Calculated properties

When V_O with 2 added F near the a-SiO2/a-InGaZnO4 interface (1.2 Å into the a-InGaZnO4 from interface 2) is calculated with hybrid DFT (HSE06) (remark: one site in one model; includes a wider rearrangement of the stack; a lower structure may be missing; not checked against measurements), the BE (positive if bound) vs. 2 separate interstitial F 5.1 Å into a-InGaZnO4, E_F set at the a-InGaZnO4 VBM is 3.25 eV and the binding energy (positive if bound) relative to 2 separate atoms of interstitial F 5.1 Å into the amorphous InGaZnO4, Fermi level at mid-gap of amorphous InGaZnO4 is 3.25 eV.